crystal, symmetry, system, functional, remark, surface energy [J/m2]
zinc-blende iron mononitride, -, "(110) face, film thickness 16.2 Å", RPBE, doubtful: it includes the strain energy of another functional's geometry, 1.64
MoN₂V, P6̄m2, "(112̄0) face, film thickness 7.1 Å", DFT (LDA), doubtful: it includes the strain energy of another functional's geometry, 3.18
rock-salt strontium telluride, -, "(110) face, film thickness 7.0 Å", DFT-PBEsol, -, 0.68
TaW2, P-3m1, "(10-10) surface, 15.8 Å film", revPBE, doubtful: it includes the strain energy of another functional's geometry, 3.32
LuSbZr, I4/mmm, "(100) face, film thickness 6.4 Å", DFT (r2SCAN), doubtful: it includes the strain energy of another functional's geometry, 1.38
AlCu, P6̄m2, "(112̄0) face, film thickness 8.3 Å", DFT-PBE, doubtful: it includes the strain energy of another functional's geometry, 1.11
cadmium metagermanate (CdGeO₃), R3̄c, "(112̄0) face, film thickness 10.6 Å", DFT-PBEsol, "doubtful: the cells may differ in a second way, such as a distortion that only some of them made, so their differences needn't come from the stated change", 0.90
rock-salt TiN, Fm-3m, "(001) surface, 10.5 Å film", DFT-PBEsol, -, 1.50
AgLi₃, P6₃/mmc, "(0001) face, film thickness 7.0 Å", DFT-PBEsol, -, 0.72
C₃Nb₂Ta, Immm, "(010) face, film thickness 6.7 Å", DFT-PBEsol, -, 1.76
CaAl2Si2-type As₂BaCd₂, P3̄m1, "(101̄1) face, film thickness 13.9 Å", DFT (r2SCAN), -, 0.73
ReSb4, P-1, "(010) surface, 6.5 Å film", PET-OMAD-S (machine-learned potential), -, 0.52
Au₃BiIn₂, C2/m, "(010) face, film thickness 10.8 Å", DFT-PBE, -, 0.22
CuInSSe, R3m, "(11-20) surface, 6.0 Å film", DFT-PBE, -, 0.30
Al₃Sn, I4/mmm, "(100) face, film thickness 6.4 Å", revPBE+SOC, doubtful: it includes the strain energy of another functional's geometry, 0.43
Cd₂ClP, R3m, "(112̄0) face, film thickness 6.5 Å", revPBE+D3, -, 0.41
bismuth oxytelluride (Bi₂O₂Te), I4/mmm, "(101) face, film thickness 11.4 Å", PBEsol+D3(BJ), doubtful: it includes the strain energy of another functional's geometry, 1.11
CdMg₃Te₆Zn₂, P31m, "(101̄0) face, film thickness 6.7 Å", MACE-MPA-0 (machine-learned potential), -, 0.23
Cu₃Sn, Pmmn, "(100) face, film thickness 6.5 Å", MACE-MPA-0 (machine-learned potential), -, 0.79
Fe₂LaSi₂, I4/mmm, "(101) face, film thickness 15.0 Å", DFT-PBE, doubtful, 1.91
AlGaN₂, P3m1, "(112̄0) face, film thickness 4.7 Å", SevenNet-l3i5 (machine-learned potential), -, 1.95
L10 CoPt, P4/mmm, "(110) face, film thickness 9.5 Å", rVV10, doubtful: it includes the strain energy of another functional's geometry, 2.34
titanium arsenide (TiAs), P6₃/mmc, "(112̄0) face, film thickness 3.6 Å", DFT-PBE, -, 0.91
TiBi2AlO6, R-3, "(11-20) surface, 8.3 Å film", DFT-PBEsol, -, 0.83